First-principles data

According to harmonic transition-state theory on optB88-vdW//rev-vdW-DF2, H transfer from N2H4* to Me-amd* to form HMe-amd* and NH2NH* on Ru(10-11) (HMe-amd: N,N'-dimethylacetamidine, Me-amd: N,N'-dimethylacetamidinate) (remark: the same calculation in rev-vdW-DF2 missed its lab check on barriers) has a log10 of the forward rate constant in s⁻¹ (200 °C, per site at unit coverages) of 6.3, a log10 of the forward rate constant in s⁻¹ (300 °C, per site at unit coverages) of 7.3, a log10 of the forward rate constant in s⁻¹ (400 °C, per site at unit coverages) of 8.0 and a log10 of the backward rate constant in s⁻¹ (300 °C, per site at unit coverages) of 4.8.
At the harmonic transition-state theory on r²SCAN+rVV10//rev-vdW-DF2 level, Mo(CH2CHCH2)3(CH2CHCH)* → Mo(CH2CHCH2)3* + CH2CHCH* on Mo(110) (remark: the same calculation in rev-vdW-DF2 missed its lab check on barriers; the barrier may be far too high, as the path may not begin at the reactant's lowest pose; only an estimate, as no saddle converged) shows a log10 of the forward rate constant in s⁻¹ (200 °C) of -3.2, a log10 of the forward rate constant in s⁻¹ (300 °C) of 0.0, a log10 of the forward rate constant in s⁻¹ (400 °C) of 2.2 and a log10 of the backward rate constant in s⁻¹ (300 °C, per site at unit coverages) of -4.2.
According to harmonic transition-state theory on optB88-vdW//rev-vdW-DF2, the transformation of surface-bound Ta(NH)F3 into surface-bound Ta(HF)NF2 on the nitrogen-terminated (10-11) face of epsilon-TaN (remark: the same calculation in rev-vdW-DF2 missed its lab check on barriers; a lower path, on which other bonds change too, may exist; the barrier may be too low, as DFT didn't follow the whole path; a much lower path may exist) has a log10 of the forward rate constant in s⁻¹ (200 °C) of -11.4, a log10 of the forward rate constant in s⁻¹ (300 °C) of -7.0, a log10 of the forward rate constant in s⁻¹ (400 °C) of -3.9 and a log10 of the backward rate constant in s⁻¹ (300 °C) of 6.8.
At the harmonic transition-state theory on RPBE//rev-vdW-DF2 level, the Langmuir–Hinshelwood step AlCl(a) + H(a) → Al(a) + HCl(a) on the (111) face of Rh shows a log10 of the forward rate constant in s⁻¹ (200 °C, per site at unit coverages) of -10.6, a log10 of the forward rate constant in s⁻¹ (300 °C, per site at unit coverages) of -6.1, a log10 of the forward rate constant in s⁻¹ (400 °C, per site at unit coverages) of -2.9 and a log10 of the backward rate constant in s⁻¹ (300 °C, per site at unit coverages) of 13.1.
According to harmonic transition-state theory on rev-vdW-DF2, the reaction Al(N(CH3)2)3F* → Al(N(CH3)2)2F* + N(CH3)2* on Al-terminated RuAl(100) (remark: this method missed its lab check on barriers) has a log10 of the forward rate constant in s⁻¹ (200 °C) of 7.6, a log10 of the forward rate constant in s⁻¹ (300 °C) of 8.5, a log10 of the forward rate constant in s⁻¹ (400 °C) of 9.2 and a log10 of the backward rate constant in s⁻¹ (300 °C, per site at unit coverages) of 4.6.
At the harmonic transition-state theory on r²SCAN+rVV10//rev-vdW-DF2 level, loss of one Cl atom from adsorbed Ti(CH3)Cl to the surface, forming Ti(CH3)* and Cl*, on Al-terminated Al3Ti(110) (remark: the same calculation in rev-vdW-DF2 missed its lab check on barriers; the program warned about an electronic state) shows a log10 of the forward rate constant in s⁻¹ (200 °C) of 2.1, a log10 of the forward rate constant in s⁻¹ (300 °C) of 4.0, a log10 of the forward rate constant in s⁻¹ (400 °C) of 5.3 and a log10 of the backward rate constant in s⁻¹ (300 °C, per site at unit coverages) of 10.5.
At the harmonic transition-state theory on RPBE//rev-vdW-DF2 level, the dissociation step MoO(OH)N(ad) → MoON(ad) + OH(ad) on β-Mo2N(001) with mixed Mo/N termination shows a log10 of the forward rate constant in s⁻¹ (200 °C) of -1.9, a log10 of the forward rate constant in s⁻¹ (300 °C) of 0.6, a log10 of the forward rate constant in s⁻¹ (400 °C) of 2.3 and a log10 of the backward rate constant in s⁻¹ (300 °C, per site at unit coverages) of 9.7.
At the harmonic transition-state theory on rev-vdW-DF2 level, the elementary step CH3C(CH2)CH2* → TMM* + H* on Cu(111) (TMM = trimethylenemethane) (tmm: trimethylenemethane) (remark: this method missed its lab check on barriers) shows a log10 of the forward rate constant in s⁻¹ (200 °C) of 2.8, a log10 of the forward rate constant in s⁻¹ (300 °C) of 4.5, a log10 of the forward rate constant in s⁻¹ (400 °C) of 5.7 and a log10 of the backward rate constant in s⁻¹ (300 °C, per site at unit coverages) of 7.5.